Computed values

## 4H-SiC (P63mc), Ta on Si's site, 4H polytype, charge 0, spin 1/2, on the quasi-cubic site of Si, about C1 symmetry, nucleus: Si with 4 C at 1.87 to 1.90 Å, 3.21 Å from the atom with the most spin
r2SCAN on HSE06 geometries results
remark: not fully relaxed; the isotropic part lacks core polarization
²⁹Si isotropic hyperfine coupling constant: -66.4 MHz
anisotropic ²⁹Si hyperfine constant b (A∥ = a + 2b): -2.76 MHz